DFT results

1. MoNb2Se (No. 129): DFT-PBEsol density 8.43 g/cm³, energy above competing phases 97 meV/atom, states at Fermi level 0.71 per eV per atom
2. ordered Ga1.5Al0.5O3 (No. 148): DFT (r2SCAN) lattice thermal conductivity in its best direction at 300 K by the Boltzmann equation in r2SCAN 14.73 W/(m K)
3. Cu16Li6Si7 (No. 225): DFT (r2SCAN) shear modulus 58 GPa, Young's modulus 147 GPa
4. Pt2Au4Al (I4/mmm): G0W0 from r2SCAN lifetime of electrons at 2 eV by G0W0 14.7 fs, inelastic mean free path of electrons at 2 eV by G0W0 18.2 nm, inelastic mean free path of electrons at 5 eV by G0W0 3.5 nm, lifetime of holes at 2 eV by G0W0 16.2 fs, inelastic mean free path of holes at 2 eV by G0W0 4.2 nm
5. Au3KSi2SnTe6 (No. 149): r2SCAN+rVV10 formation energy -0.2 eV/atom
6. MgNbP5Sc3 (No. 186), (10-13)-oriented surface: DFT (r2SCAN) surface energy 1.4 J/m2
7. Li4In3AlSi4 (P-43m), carriers: holes: PBEsol, with HSE06's band energies hole mobility from full matrix elements, along the best axis 430 cm²/(V s), weighted hole mobility, the mobility times the density-of-states mass to the power 3/2 910 cm²/(V s), momentum relaxation time of holes 71 fs, size of the Seebeck coefficient with 10¹⁸ holes per cm³, by that model 480 μV/K, acoustic phonons' share of the holes' resistance, to the nearest 5% 20 %, holes' density-of-states mass on HSE06's bands 1.65 mₑ
8. Cs8AuTl6In5 (R-3c): hybrid DFT (HSE06) computed least direct gap 0.92 eV, computed band gap with spin-orbit coupling 0.55 eV
9. Ag2GeHgS4 (No. 82), (101)-oriented surface: r2SCAN+rVV10 surface energy 0.4 J/m2
10. In2N4SnZn (No. 82): r2SCAN+rVV10 volume 14 Å³/atom
11. Sr2Sn2V4WMoO22 (P1): DFT (r2SCAN) bulk modulus 59 GPa
12. C4Sc3Tc (No. 71), spin-orbit: if heavy: DFT (r2SCAN) phonon-limited resistivity at 300 K along the best direction in r2SCAN, with any correction for spin-orbit coupling 24.89 μΩ cm, ratio of the highest to the lowest resistivity by direction in r2SCAN, with any correction for spin-orbit coupling 3.36, phonon-limited resistivity at 77 K by Ziman's formula in r2SCAN, with any correction for spin-orbit coupling 2.11 μΩ cm, rise of the phonon-limited resistivity with temperature at 300 K 0.515 % per K, Drude lifetime of the electrons at 300 K in r2SCAN, with any correction for spin-orbit coupling 15.8 fs, plasma energy in r2SCAN, with any correction for spin-orbit coupling 2.61 eV
13. ordered In0.5Al0.5O (No. 166): DFT (r2SCAN) transmittance of daylight through a film 10 nm thick 46 %, plasmonic quality −ε1/ε2 at 633 nm 0.00, reflectance at 633 nm 30 %, contrast of the reflectance between polarisations at 633 nm 20 points, mean ε2 of the transitions between bands from 800 to 2500 nm 6.7, mean absorption of a small sphere in water from 700 to 1350 nm 3.3 μm² per μm³
14. Ge2O6Zr (No. 162): DFT (r2SCAN) density 5.87 g/cm³, energy above competing phases 35 meV/atom, cohesive energy 5.83 eV/atom
15. ReSTe (No. 216), temperature: 300: derived from AMSET without the carriers' screening of phonons (r2SCAN's bands fitted to HSE06's, with spin-orbit coupling), and from the phonons' Boltzmann equation (r2SCAN+rVV10) peak figure of merit with holes at 600 K for the lattice scaled from 300 K 0.59
16. MnPd5 (No. 65): DFT (r2SCAN) density 10.90 g/cm³, energy above competing phases -4 meV/atom, cohesive energy 4.21 eV/atom, states at Fermi level 0.71 per eV per atom